Computed values

compound, space group, system, theory, average distance between the defect Si atom and 3 neighboring O atoms [angstrom]
o-HfO2, "Pca2_1, orthorhombic", "Si_Hf center, charge state -1, C1 symmetry", RPBE at r2SCAN's lattice, 1.724
HfSiO4, I41/amd, "Si on Hf's site next to a vacancy of O, charge -1, C1 symmetry", PBEsol at r2SCAN's lattice, 1.802